First-principles data

crystal & space group & functional & result \\
\hline
Cu3S4Si & I-42m, No. 121 & r²SCAN & average Bader charge of Cu 0.60 e; average Bader charge of Si 2.60 e; average Bader charge of S -1.10 e \\
AgPuS4Ti & Imma, No. 74 & r²SCAN & ⟨V_Bader⟩(Ag) 22.9 Å³; ⟨V_Bader⟩(Pu) 19.7 Å³; ⟨V_Bader⟩(Ti) 9.3 Å³; ⟨V_Bader⟩(S) 26.2 Å³ \\
CaPS4 & P-1, No. 2 & r²SCAN+rVV10 & pressure coefficient of the band gap dE_g/dP -64.1 meV/GPa; computed change in band gap per unit volumetric strain 0.93 eV; computed volume deformation potential of the minimum direct band gap 1.17 eV; hydrostatic bulk modulus 14.4 GPa \\
As4Ba2Pd3Sc & P-4m2, No. 115 & r²SCAN & electronic density of states at the Fermi level N(EF) 0.33 per eV per atom \\
Ag3Ba4In & Pmm2, No. 25 & r²SCAN & elastic constant C44 12.6 GPa; elastic constant C55 9.4 GPa; elastic constant C66 11.4 GPa \\
TlPuS2 & R-3m & r²SCAN+rVV10 shifted to the HSE06 gap & n⊥c (λ = 589 nm) 2.81; index of refraction along c at a wavelength of 589 nm 2.55 \\
C16H22ORu & P-1, No. 2 & HSE06 & computed minimum direct band gap 4.51 eV; computed Eg^SOC 4.50 eV \\
In5IrRh4 & P4/mmm, No. 123 & r²SCAN & mean interband ε″ (800–2500 nm) 18 \\
C26H16N6 & P-1, No. 2 & r²SCAN+rVV10 & average Bader charge of C 0.23 e; average Bader charge of H 0.09 e; average Bader charge of N -1.26 e \\
AgAu2Cu & P4/mmm, No. 123 & r²SCAN & number of electrons in occupied 3d states per Cu atom 9.8; occupied Cu 3d band centre relative to EF -2.34 eV; number of electrons in occupied 4d states per Ag atom 9.9; occupied Ag 4d band centre relative to EF -4.87 eV; number of electrons in occupied 5d states per Au atom 9.8; occupied Au 5d band centre relative to EF -4.64 eV \\
As2GaNi8 & Immm, No. 71 & r²SCAN & magnitude of CQ(As) 13.6 MHz; highest As NQR frequency 7.21 MHz \\
AgCu4Ho & F-43m, No. 216 & r²SCAN & nearest-neighbour Cu–Cu distance 2.47 Å; closest Cu–Ag contact distance 2.92 Å; closest Ho–Cu contact distance 2.93 Å \\
Li5MnO4 & P-1, No. 2 & r²SCAN+U & magnetic moment per atom 0.00 Bohr magnetons per atom \\
GeNi8Sn2 & Immm, No. 71 & r²SCAN & reflectivity (450 nm) 43 %; reflectivity (550 nm) 55 %; reflectivity (633 nm) 60 %; reflectivity (650 nm) 61 % \\
Cs2PdAuBr6 & I4/mmm & r²SCAN+rVV10 & ε2^inter(0.5 eV) 2.0; ε2^inter(0.75 eV) 5.6; ε2^inter(1 eV) 11; ε2^inter(1.25 eV) 7.3; ε2^inter(1.5 eV) 6.4; ε2^inter(2 eV) 2.9 \\
Sr5Ga2As6 & Pbam & r²SCAN+rVV10 & number of electrons in occupied 4s states per Ga atom 1.1; gallium 4s band centre (filled states only, valence band top at zero) -7.06 eV; number of electrons in occupied 4p states per Ga atom 2.0; number of electrons in occupied 4s states per As atom 1.7; arsenic 4s band centre (filled states only, valence band top at zero) -10.41 eV; number of electrons in occupied 4p states per As atom 4.3 \\